Computed values

Crystal  Case  Functional  Remark  Bond dissociation energy (BDE) at 0 K [eV]
vapor-phase elimination of atomic Cl from SiCl2BrI to give SiClBrI  -  r2SCAN-D4//ωB97X-D3(BJ)  not checked against measurements  4.34
reaction CH2SH(g) → CH2(g) + SH(g)  parent molecule: sulfanylmethyl radical  r2SCAN-D4//ωB97X-D3(BJ)  not checked against measurements  3.74
vapor-phase elimination of atomic C from HNC to give NH  parent molecule: hydrogen isocyanide  CCSD(T)//ωB97X-D3(BJ)  not checked against measurements  8.98
the gas-phase dissociation SiHCl2I → SiHCl2 + I  -  PBE0-D3(BJ)//ωB97X-D3(BJ)  not checked against measurements  3.11
gas-phase CuF homolysis to Cu and F  -  PBE0-D3(BJ)//ωB97X-D3(BJ)  not checked against measurements  3.93
vapor-phase elimination of atomic S from ZrS2 to give ZrS  -  ωB97M-V//ωB97X-D3(BJ)  not checked against measurements; a ground state's spin is unsure; spin-contaminated  5.02
gas-phase dissociation SnH(OMe)3 → SnH(OMe)2 + OCH3  -  B2GP-PLYP-D3(BJ)//ωB97X-D3(BJ)  not checked against measurements  3.28
gas-phase dissociation AlEt2Cl → AlEt2 + Cl  -  ωB97M-V//ωB97X-D3(BJ)  not checked against measurements  5.37